Simulation summary

At the r2SCAN level, neutral interstitial I in ordered CsCl0.25I0.75 (space group #65) (32-atom supercell, referenced to the pure elements) (remark: doubtful: the cell, or its vacuum, may be too small for this result) shows a formation enthalpy of 0.5 eV.

At the BLYP level, a neutral Cu interstitial in NiPtF6 (space group #148) (32-atom supercell, referenced to the pure elements) (remark: doubtful: it includes the strain energy of another functional's geometry) shows a formation enthalpy of 2.1 eV.

At the r2SCAN level, a neutral Zn vacancy in Sr4Zn (space group Pm-3m) (35-atom cell, Sr-rich) shows a formation enthalpy of 0.0 eV.

According to PET-OMat-S+D3(BJ) (machine-learned potential), a neutral Te antisite on the Mg site in MgGa2Te4 (space group #166) (28-atom supercell, referenced to the pure elements) has a formation enthalpy of 2.7 eV.

According to LDA, a neutral S antisite on the Te site (site 2 of 3) in ordered NbWS2.5Te1.5 (space group #156) (36-atom supercell, referenced to the pure elements) (remark: doubtful: it includes the strain energy of another functional's geometry) has a formation enthalpy of -1.4 eV.

According to r2SCAN+rVV10, a neutral Ge-site vacancy in ordered TiVGe0.5Si0.5 (space group #99) (24-atom supercell, referenced to the pure elements) (remark: doubtful: it includes the strain energy of another functional's geometry) has a formation enthalpy of 4.2 eV.

At the r2SCAN level, a neutral Zn-site vacancy (site 2 of 3) in Ca2MgZn4Al3 (space group #115) (30-atom supercell, referenced to the pure elements) (remark: doubtful) shows a formation enthalpy of 1.1 eV.

According to PET-OMat-S (machine-learned potential), a neutral Y-site vacancy in LaY2In6 (space group #191) (27-atom supercell, referenced to the pure elements) has a formation enthalpy of 1.8 eV.

According to HSE06, a neutral In-site vacancy (site 1 of 2) in In2Al2BAs5 (space group #160) (40-atom supercell, referenced to the pure elements) (remark: doubtful) has a formation enthalpy of 2.8 eV.

According to PBEsol, a neutral Bi antisite on the La site in LaBiO3 (space group #148) (30-atom supercell, referenced to the pure elements) has a formation enthalpy of 5.6 eV.

According to r2SCAN, a neutral Li interstitial in BaScIrO6 (space group #149) (27-atom supercell, referenced to the pure elements) (remark: doubtful) has a formation enthalpy of -3.6 eV.

At the r2SCAN level, a neutral vanadium-site vacancy (site 5 of 9) in V9S8 (space group #1) (34-atom supercell, V-rich conditions) shows a formation enthalpy of 1.8 eV.